Compound  Symmetry  Case  Theory  Remark  Result
thortveitite-type manganese pyroarsenate  -  (110) facet, 5.2 Å film  r2SCAN  not the ground state  E_vac − E_VBM 6.36 eV
Ni3Cu4  C2/m, monoclinic  (100) facet, 10.8 Å film  PBEsol  -  surface energy per unit area 2.38 J/m²
Sn3PtS4Se4  Pm, monoclinic  substitutional bismuth impurity at the tin site (next to 3 S and 3 Se), 1 in 6  r²SCAN+D3(BJ)  -  theoretical ε(lowest unoccupied) − ε(highest occupied) 0.000 eV
Sc4RhInGa2  R-3m  (11-20) surface, 4.7 Å film  optPBE-vdW  -  density of electronic states g(E) within roughly 0.2 eV on either side of the Fermi level 1.052 states/eV per atom
tetragonal strontium titanate  -  substitutional bromine impurity at the oxygen site (6-fold site), 1 in 24  r2SCAN  -  substitution energy E_sub 5.43 eV
MgCd3S2Se2  R3m  Bi substituting for Mg, 1 in 4  HSE06  -  theoretical maximum gap around the Fermi energy 1.090 eV; theoretical ε(lowest unoccupied) − ε(highest occupied) 0.495 eV; total spin magnetic moment of the cell 1 Bohr magnetons; maximum local spin moment 0.321 Bohr magnetons
KCd4As3  R-3m  -  r2SCAN  -  density of electronic states g(E) within roughly 0.4 eV on either side of the Fermi level 0.060 states/eV per atom
Fe7Co5Ni2  P4/mmm, tetragonal  -  LDA  -  density of electronic states g(E) within roughly 0.4 eV on either side of the Fermi level 1.226 states/eV per atom; spin polarization near the Fermi level -72.27 %; maximum local spin moment 2.662 Bohr magnetons